First-principles data

| Crystal | Symmetry | Theory | Result | measured |
|---|---|---|---|---|
| alpha-strontium germanate | - | r²SCAN | density 4.33 g/cm³; decomposition energy (negative if stable) -35 meV per atom; cohesion energy 5.36 eV per atom | SrGeO3 (triclinic, P-1): density 4.47 g/cm³ (direct density measurement) |
| BrCe2N | P63/mmc | r²SCAN | density 7.03 g/cm³; decomposition energy (negative if stable) 3 meV per atom; cohesion energy 5.16 eV per atom; density of states at the Fermi energy 0.35 per eV per atom | - |
| MnPdTe4 | C2/m | r²SCAN | density 7.10 g/cm³; decomposition energy (negative if stable) 25 meV per atom; cohesion energy 3.08 eV per atom; density of states at the Fermi energy 0.40 per eV per atom | - |
| RbBSe3 | P21/c | r²SCAN | density 4.00 g/cm³; decomposition energy (negative if stable) -1 meV per atom; cohesion energy 3.57 eV per atom | - |